First-principles data

At the mBEEF level, Hf<sub>3</sub>RhCu<sub>2</sub>Al<sub>3</sub> (P31m, trigonal) shows a density of states within about 0.4 eV of the Fermi level of 0.630 states/eV per atom.

According to r2SCAN0, VIn<sub>15</sub>Se<sub>16</sub> (P3m1, trigonal) has a calculated widest gap near the Fermi level of 2.010 eV, a calculated gap between filled and empty levels of 2.010 eV and a largest spin moment on one atom of 2.086 μB.

According to DFT-PBEsol, the neutral N vacancy in K<sub>2</sub>TiWN<sub>4</sub> (I-4, tetragonal) (40 atoms per supercell, pure elements as reference) has a formation energy of 3.0 eV.

At the DFT-PBEsol level, the (11-20) surface plane of NiAg<sub>2</sub>Cu<sub>4</sub> (R3m, rhombohedral) (t<sub>film</sub> = 5.3 Å) shows a surface energy of 1.5 J/m².

At the SOGGA level, YTe2 (P4/nmm) (remark: doubtful) shows a density of states within about 0.4 eV of the Fermi level of 0.167 states/eV per atom.

At the DFT-PBEsol level, InGa<sub>3</sub>Al<sub>3</sub>Sb<sub>7</sub> (P1, triclinic) shows a calculated widest gap near the Fermi level of 0.460 eV and a calculated gap between filled and empty levels of 0.460 eV.

According to PET-OMat-S (machine-learned potential), Sr5MgIn4 (P4/mmm) (remark: doubtful: it relaxed to a cell whose proportions differ from the given one's by over 8%; without LO-TO splitting) has a highest zone-center phonon frequency of 156 cm⁻¹.

According to MEAM (force field), the (111) surface plane of VPd<sub>3</sub> (Pm-3m, cubic) (t<sub>film</sub> = 11.1 Å) has a surface energy of 1.8 J/m².